Simulation summary

the reaction Si3H8* → SiH3SiH2* + SiH3* on Si-terminated TiSi(210) (axes b < c < a)
functional: rev-vdW-DF2
remark: this method missed its lab check; it probably has a faster way to split
transition-state energy relative to the gas-phase reactant: -2.22 eV

*NH₃ → *NH₂ + *H on N(CH₃)₂*-precovered Mo(110), 2.7 N(CH₃)₂* nm⁻², surface cell area 1.12 nm²
functional: optB88-vdW//rev-vdW-DF2
remark: not checked against measurements
reaction energy with each species adsorbed separately: -1.08 eV

amorphous In-Ga-Zn oxide (In:Ga:Zn = 5:1:3), In atom (neighbours O at 2.14, 2.18, 2.27, 2.28, 2.31 and 2.33 Å; nearest metal In at 3.15 Å; 4.12 Å from the defect) at an O vacancy (charge +1; the missing O was bonded to 4 In; nearest metals In at 2.0 Å, In at 2.0 Å, In at 2.3 Å, In at 3.6 Å and In at 3.7 Å)
functional: DFT (r2SCAN)
remark: not checked against measurements; a learned potential made the glass; it may ionize in a larger cell; this method's Ga and In couplings were 30 to 70% too small in two measured radicals; the isotropic part lacks core polarization; this form is never the stable one in HSE06
isotropic hyperfine parameter a for In-115: 113 MHz
smallest-magnitude principal value of the ¹¹⁵In hyperfine tensor: 113 MHz
¹¹⁵In A-tensor principal value (middle by absolute value): 113 MHz
largest-magnitude eigenvalue of the In-115 hyperfine matrix: 114 MHz

amorphous In-Zn-O with In:Zn = 2:1, O atom (neighbours In at 2.14 Å (which has 6 O), In at 2.15 Å (4 O), In at 2.22 Å (6 O); 2.65 Å from the defect) at interstitial H (charge -1; as H on metal; nearest metals Zn at 1.7 Å, In at 1.8 Å, Zn at 3.0 Å, In at 3.2 Å and In at 3.3 Å)
functional: HSE06 on r2SCAN geometries
remark: such values missed their lab check; a learned potential made the glass; usually not the lowest form at this charge
C_Q(¹⁷O): 4.37 MHz
asymmetry parameter η of the electric field gradient tensor: 0.08

Al/Sc-terminated Al₃Sc(111) with one Sc atom 2.6 Å below the surface replaced by Zn
functional: BEEF-vdW on rescaled rev-vdW-DF2 geometries
remark: the same calculation in rev-vdW-DF2 missed its lab check on pure metals
E_sub (Zn replacing Sc, solid Zn and Sc as references): 2.20 eV
segregation energy relative to the equivalent site 4.9 Å below the surface (negative if this site is favored): -0.54 eV

hcp Ru(0001) / Pnma Rh2Si(010) junction, stacking from bottom to top, 12:2 coincidence cell, strain ≤ 2.4%, close-packed rows rotated by 3° from one crystal to the next
functional: RPBE
remark: the same calculation in r2SCAN missed its lab check; an idealized interface
W_adh, Rh₂Si on Ru: 3.35 J/m2

Σ9 (111)/(-1-15)[1-10] asymmetric tilt grain boundary in rock-salt TaC
functional: DFT (r2SCAN)
remark: not checked against measurements
ideal work of separation referenced to relaxed pristine surfaces: 4.71 J/m2
ideal work of cleavage of the bulk crystal on the GB planes: 6.76 J/m2

adsorbate-free Pt(111), C atom (in C5H5; bonded to H and 2 C, and to Pt of the surface; one of 5 alike) of the adsorbed product of the step RuCp2 → Ru(C5H5)* + C5H5*, coverage 0.94 × 10¹⁴ cm⁻²
functional: RPBE ΔSCF on r2SCAN+rVV10 geometries
remark: not checked against measurements; the program warned about the relaxation's electronic state; the product may have lower forms
C 1s core-level shift (CLS) referenced to C with one H, 2 C and one Ru as neighbors in the free ruthenocene molecule, with the adsorbate-free substrate's work function added: -0.13 eV

amorphous phase of In-Ga-Zn-O with 1:3:2 cation stoichiometry, O atom (bonded to 4 Zn; 3.91 Å from the defect) at interstitial H (charge +1; as a hydroxyl; nearest metals Ga at 2.4 Å, Zn at 2.5 Å, Ga at 2.9 Å, In at 3.0 Å and In at 3.0 Å)
functional: DFT (r2SCAN)
remark: such values missed their lab check; a learned potential made the glass
C_Q(¹⁷O): -1.47 MHz
asymmetry parameter η of the electric field gradient tensor: 0.71

the aqueous equilibrium [Ni(H2O)6]²⁺ + C2H2O2S²⁻ ⇌ [Ni(C2H2O2S)(H2O)4] + 2 H2O, ligand, in any protonation state: thioglycolate
functional: r2SCAN-D4/SMD//B3LYP-D4 with no outer waters
remark: the same calculation in ωB97M-V/SMD missed its lab check; the method's mean absolute error on like measurements is 8.8 log units
log₁₀ K_bind (25 °C): 24.7

one W atom on free-standing graphene with a single C vacancy, at 6% biaxial tension
functional: HSE06+rVV10 on r2SCAN+rVV10 geometries
remark: not checked against measurements; leaving the opening costs more
energy barrier for passing through the monolayer from the landing site: 1.44 eV

iridium monosilicide (space group Pnma), interstitial nitrogen (Nᵢ) diffusion, along the fastest direction [010], p(N₂) = 1 bar, assuming a dilute solution and no compound formation
functional: RPBE + harmonic transition-state theory on rescaled r2SCAN geometries and vibrations
remark: not checked against measurements; reaching this path from the most stable site may cost more
log10 P (permeability in atoms/m/s, T = 100 °C): -26.2
log10 P (permeability in atoms/m/s, T = 400 °C): -6.7
log10 P (permeability in atoms/m/s, T = 800 °C): 2.4

adsorbate-free β-Si₃N₄(10-10), surface N atom (bonded to 2 Si, and to Al of the adsorbate; level with the adsorbate-free surface's top heavy atom; one of 2 alike) beside reacted AlMe2Cl (split into CH3Al (on N), CH3 (on Si) and Cl (on Si)), coverage 0.76 × 10¹⁴ cm⁻²
functional: r2SCAN+rVV10
remark: other products may be lower
nitrogen–silicon bond length: 1.69 Å
distance from surface N to the bonded Al atom of the adsorbate: 1.84 Å

adsorbed AlBrI₂ on the Al-terminated γ-TiAl(110) surface
functional: rev-vdW-DF2
remark: this method missed its lab check; some starts fell apart, so it may be short-lived
adsorption energy, with more negative values meaning stronger binding: -2.26 eV
E_form using solid Al and HBr, HI and H₂ gases as references: -5.06 eV

H-covered Ge(001)-2×1, with its top layer of Si, band of the twist of SiH2 bonded to two Ge (2 modes per cell) at the reacting site before the step H* + H* → H2(g) (with both atoms from the first of two neighbouring top atoms that aren't dimerised (SiH-H and SiH-H); each site atom also has an outer H), cell area 2.6 nm²
functional: DFT (PBEsol)
intensity-weighted band centre (harmonic): 572 1/cm

amorphous WN with one added Y atom, optimized from starting points in the largest free-volume pockets, avg. over sites
functional: PBEsol on r2SCAN geometries
remark: the same calculation in r2SCAN missed its lab check; a learned potential made the glass; other atoms move most in some hops; some hops don't start from their lowest state; the glass settled further at some sites; single hops understate the barrier to diffusion
minimum migration energy for one hop: 1.96 eV
solution energy at the saddle point of the lowest-barrier hop, relative to bulk Y: -1.16 eV